Relaxed structures from a DFT study of Be on Ga's site in GaAl7N8 (Cm)

They can include metastable forms and reference structures, such as a clean host or a free molecule. Learned potentials proposed many of the starting structures, and made any amorphous part.

A periodic cell (Al28BeGa3N32, charge +1, net moment 2 μB), relaxed in HSE06:
64
Lattice="-5.0094 -6.2314 -5.3961 5.0094 -6.2314 5.3961 -5.0098 -6.2314 5.3975" pbc="T T T"
Al -4.988 -7.76 -2.747
N -4.391 -9.327 -1.853
Al -2.485 -9.341 -1.806
N -4.412 -6.23 -1.793
Al -2.501 -6.23 -1.819
Al -2.485 -3.118 -1.806
Be -9.584 -12.462 0.005
N -6.893 -12.461 0.002
N -6.967 -9.348 0.001
Ga -5.006 -9.33 -0.009
N -1.897 -9.34 -0.002
Al -4.994 -6.23 0.004
N -1.964 -6.229 0.001
N -1.898 -3.119 -0.002
N 0.594 -10.981 0.854
Al -7.519 -10.917 0.896
N -4.393 -10.921 0.912
Al -2.494 -10.859 0.923
Al -2.489 -7.798 0.912
N 0.599 -7.835 0.91
N -4.399 -7.748 0.94
Al -2.489 -4.661 0.912
N 0.598 -4.624 0.91
N 0.593 -1.477 0.853
Al 0.021 -10.93 2.649
N -6.913 -14.015 2.693
Al -5.004 -14.026 2.694
N -1.894 -14.023 2.703
N -6.913 -10.907 2.693
Al -5.004 -10.896 2.694
N -1.894 -10.899 2.703
Al -4.988 -7.761 2.75
N -1.906 -7.787 2.705
Al 0.005 -7.797 2.7
N -1.906 -4.672 2.705
Al 0.006 -4.662 2.7
N 0.618 -9.363 3.544
Al 2.501 -6.229 3.541
N -4.413 -15.575 3.591
Al -2.504 -15.576 3.594
N -4.394 -12.461 3.559
Al -2.476 -12.461 3.589
N -4.413 -9.347 3.591
Al -2.505 -9.347 3.595
Al -2.495 -6.23 3.609
N 0.592 -6.23 3.582
N -4.41 -6.23 3.687
Al -4.989 -15.637 5.389
Ga -4.986 -12.461 5.392
N -1.91 -12.461 5.399
Ga 0.003 -9.36 5.387
Al -4.99 -9.285 5.389
N -1.958 -9.343 5.397
Al 0.019 -6.23 5.395
N 2.862 -6.23 5.391
Al -2.488 -14.022 6.297
Al -2.489 -10.9 6.297
N 0.609 -10.943 6.336
Al -2.509 -7.773 6.292
N 0.616 -7.77 6.308
Al 2.515 -7.831 6.319
N -1.899 -14.019 8.091
N -1.899 -10.903 8.091
Al 0.022 -10.93 8.146

A periodic cell (Al28BeGa3N32, charge +1, net moment 2 μB), relaxed in DD-RSH-CAM with forces of up to 0.12 eV/Å left:
64
Lattice="-5.0094 -6.2314 -5.3961 5.0094 -6.2314 5.3961 -5.0098 -6.2314 5.3975" pbc="T T T"
Al -4.996 -7.758 -2.737
N -4.387 -9.329 -1.86
Al -2.489 -9.338 -1.8
N -4.413 -6.23 -1.798
Al -2.512 -6.23 -1.805
Al -2.489 -3.121 -1.8
N -6.897 -12.461 0.022
Al -4.975 -12.461 0.02
N -6.964 -9.347 -0.001
Ga -5.01 -9.334 -0.018
N -1.899 -9.339 0.002
Al -5.006 -6.229 -0.001
N -1.95 -6.23 -0.002
N -1.899 -3.12 0.002
Be -9.504 -12.458 0.106
N 0.604 -10.978 0.853
Al -7.506 -10.895 0.913
N -4.395 -10.921 0.917
Al -2.501 -10.852 0.931
N -4.396 -7.751 0.928
Al -2.503 -7.782 0.894
N 0.609 -7.841 0.912
Al -2.504 -4.678 0.894
N 0.609 -4.619 0.912
N 0.603 -1.482 0.853
N -6.909 -14.016 2.698
Al -5.005 -14.012 2.703
N -1.89 -14.026 2.701
N -6.909 -10.906 2.699
Al -5.005 -10.91 2.703
N -1.889 -10.896 2.701
Al 0.013 -10.933 2.66
Al -5.013 -7.823 2.694
N -1.918 -7.789 2.706
Al 0.012 -7.814 2.682
N -1.919 -4.671 2.706
Al 0.011 -4.645 2.682
N 0.622 -9.362 3.536
Al 2.465 -6.229 3.536
N -4.414 -15.571 3.59
Al -2.515 -15.565 3.6
N -4.382 -12.461 3.555
Al -2.485 -12.461 3.59
N -4.415 -9.35 3.59
Al -2.515 -9.358 3.6
N -4.459 -6.229 3.644
Al -2.303 -6.23 3.625
N 0.556 -6.23 3.582
Al -4.997 -15.626 5.389
Ga -5.007 -12.461 5.391
N -1.908 -12.461 5.398
Ga -0.001 -9.357 5.378
Al -4.997 -9.296 5.389
N -1.955 -9.344 5.395
N 2.844 -6.23 5.391
Al -2.504 -14.019 6.29
Al -2.504 -10.904 6.29
N 0.613 -10.939 6.325
Al -2.497 -7.796 6.309
N 0.614 -7.769 6.313
Al 2.508 -7.838 6.327
N -1.899 -14.011 8.1
N -1.9 -10.911 8.099
Al -0.005 -10.867 8.09
